Computed values

Crystal & Space group & Functional & Remark & Result \\
\hline
Rb2Y2TiSe6 & No. 12 & r2SCAN+rVV10 shifted to the HSE06 gap & - & n(589 nm, E ⊥ ab) 2.56; na(589 nm) 3.50; n (E ∥ b, λ = 589 nm) 3.52 \\
TiTaGe & No. 189 & r²SCAN & metallic, and in good metals electrons carry most of the heat & K/μ 2.03; P-wave velocity VP 5.39 km/s; transverse wave speed cT 2.94 km/s; average speed of sound 3.28 km/s; Debye temperature TD 385 K; κph,min 0.98 W m-1 K-1 \\
PbV2O6 & No. 12 & r2SCAN+rVV10 & - & electron effective mass along b 4.0 m0; electron effective mass m* along a direction tilted 2° from the reciprocal axis a* 20 m0; electron effective mass at 2° from the c axis 30 m0 \\
SrPd5As2 & Immm & r²SCAN & - & magnitude of the As quadrupole coupling constant 76.6 MHz; max. NQR freq. (As) 43.6 MHz \\
C6H4CuN6O2 & No. 11 & r2SCAN+rVV10 & - & ⟨V_Bader⟩(Cu) 9.6 Å³; ⟨V_Bader⟩(C) 8.6 Å³; ⟨V_Bader⟩(O) 16.7 Å³; ⟨V_Bader⟩(N) 13.1 Å³; ⟨V_Bader⟩(H) 5.6 Å³ \\
LaScNi4Ga2 & No. 187 & r²SCAN & - & real relative permittivity (n² − k²) at 633 nm 0.55; absorptive part ε2 of the complex permittivity for 633 nm light 16 \\
VMnRuGa & No. 99 & r²SCAN & - & density of states at the Fermi level 0.63 per eV per atom \\
Nd(SO4)(OH) & No. 14 & r²SCAN & - & electron mass 18° off the ab-plane normal 1.4 m0; effective electron mass at 18° to the a direction 2.4 m0; electron effective mass along b 9.2 m0 \\